First-principles data

| compound | space group | theory | magnetic moment per atom [Bohr magnetons per atom] |
|---|---|---|---|
| Zr3O | R-3c | r²SCAN+rVV10 | 0.00 |
| Ti2MoH2 | I4/mmm | r²SCAN | 0.00 |